compound	space group	system	method	remark	result
inverse Heusler Mn2CoGe	F-43m	-	MS1	doubtful	density of states within about 0.4 eV of the Fermi level 0.420 states/eV per atom; spin polarisation near the Fermi level 94.91 %; largest spin moment on one atom 2.989 μB
Ca2PdCuP2 (calcium palladium copper phosphide)	P-6m2	-	optB86b-vdW	doubtful	density of states within about 0.4 eV of the Fermi level 0.269 states/eV per atom
intermetallic SrRhSn	P4/nmm	neutral vacant tin site (Va_Sn), supercell of 24 atoms	r2SCAN	-	density of states within about 0.4 eV of the Fermi level 0.690 states/eV per atom
intermetallic Sr3YZn4	P4/mmm	neutral vacant zinc site (Va_Zn) (5-fold site), supercell of 32 atoms	optPBE-vdW	-	density of states within about 0.4 eV of the Fermi level 0.760 states/eV per atom